Computed values

amorphous InGaZnO4 generated with a cooling rate of 270 K/ps, O atom (bonded to 2 In and 2 Zn; 2.77 Å from the defect) at an O vacancy holding one H (charge -1; as H on metal; the missing O was bonded to 2 In, 1 Ga and 1 Zn; nearest metals Zn at 1.8 Å, In at 1.8 Å, Ga at 1.9 Å, In at 2.7 Å and Ga at 3.3 Å); DFT-r2SCAN (remark: such values missed their lab check; a learned potential made the glass; it may ionize in a larger cell; metals trap two of the electrons, and in HSE06 such forms are almost never as stable as charge +1; includes a lasting rearrangement of the glass); ¹⁷O quadrupole coupling C_Q (eQV_zz/h): -3.85 MHz; η (EFG): 0.27